First-principles data

elementary step *SiBr2Cl → *SiBrCl + *Br on tetragonal-phase MoSi2(110) with mixed Mo/Si termination / rev-vdW-DF2 / Si-Br bond length in the transition state (breaking bond): 3.06 Å / modulus of the imaginary harmonic frequency of the transition structure on a rigid slab: 42 1/cm / net Bader charge on the adsorbate in the activated complex: -0.58 e / zero-point energy correction to the forward activation energy: 0.00 eV